DFT results

At the one-shot HSE06 on r²SCAN+rVV10 orbitals and geometries level, a free-standing (110) film of 8 cation layers cut from monoclinic (P21/c) Hf0.5Zr0.5O2 (Hf and Zr in alternate planes, with 2 H2O taken up on each face per 38 Å² cell) (remark: this method missed its lab check; sensitive to the arrangement of H; the k-mesh can miss a band edge) shows an ionisation energy I from bulk E_v (mean of top and bottom faces) of 6.54 eV. According to r²SCAN+rVV10, a free-standing HfO2 slab (parent phase: polar orthorhombic Pca21, orientation: (110), cation layers: 8) (top and bottom surfaces each with 3 NH replacing oxygen per 36 Å² cell, polar direction c) (remark: the same calculation in HSE06 missed its lab check; sensitive to the arrangement of H; the k-mesh can miss a band edge) has an ionisation energy I from bulk E_v (mean of top and bottom faces) of 6.16 eV. According to r²SCAN+rVV10, a free-standing ZrO2 slab (parent phase: polar orthorhombic Pca21, orientation: (110), cation layers: 8) (polarization along c, H2O adsorbed on both sides, 3 per side per 37 Å² surface cell) (remark: the same calculation in HSE06 missed its lab check; sensitive to the arrangement of H; the k-mesh can miss a band edge) has an ionisation energy I from bulk E_v (mean of top and bottom faces) of 5.87 eV. According to one-shot HSE06 on r²SCAN+rVV10 orbitals and geometries, a β-Ga2O3(-201) slab in vacuum (6 cation layers, bulk space group C2/m) (indexed with a = 12.2 Å, b = 3.0 Å, c = 5.8 Å, (2×1) slab, each surface with 6 adsorbed H2O per 45 Å²) (remark: this method missed its lab check; some molecules are loosely bound and turn easily; sensitive to the arrangement of H; the k-mesh can miss a band edge) has an ionisation energy I from bulk E_v (mean of top and bottom faces) of 7.89 eV.